Calculated properties

* PbP2O6 (C2/m): HSE06 lowest zone-center optical phonon frequency (negative if imaginary) -551.5 cm^-1
* Mg2SrN2 (P-3m1), biaxially strained by -1% in the (0001) plane: PBEsol lowest zone-center optical phonon frequency (negative if imaginary) 136.8 cm^-1, direction-averaged lattice contribution to the thermal conductivity at room temperature 10.64 W m⁻¹ K⁻¹, lattice thermal conductivity κ_⊥ (normal to c) at room temperature 12.20 W m⁻¹ K⁻¹, c-axis κ_lat at room temperature 7.522 W m⁻¹ K⁻¹, average κ_L at room temperature (isotopically pure) 10.81 W m⁻¹ K⁻¹
* K2BaTa2O7 (I4/mmm): r2SCAN lowest zone-center optical phonon frequency (negative if imaginary) 69.07 cm^-1
* SrCs2S2O8 (R-3m): PBEsol lowest zone-center optical phonon frequency (negative if imaginary) -55.93 cm^-1, average high-frequency dielectric constant 2.750, directionally averaged long-wavelength refractive index 1.658, double refraction (n_e − n_o) -0.014
* Sr2AlVO6 (Fm-3m): PET-MAD-S 1.6 (machine-learned potential) lowest zone-center optical phonon frequency (negative if imaginary) 145.7 cm^-1, direction-averaged lattice contribution to the thermal conductivity at room temperature 8.921 W m⁻¹ K⁻¹, average κ_L at room temperature (isotopically pure) 8.942 W m⁻¹ K⁻¹
* GaCuPdBa (R3m), (0001) in-plane biaxial strain of +3%, no out-of-plane cell relaxation: r2SCAN lowest zone-center optical phonon frequency (negative if imaginary) 41.08 cm^-1
* AlZnRhIr (F-43m), biaxially strained by -2.4% in the (110) plane: r2SCAN lowest zone-center optical phonon frequency (negative if imaginary) 179.6 cm^-1
* Au2Pt2Mo (P-3m1): r2SCAN lowest zone-center optical phonon frequency (negative if imaginary) 26.10 cm^-1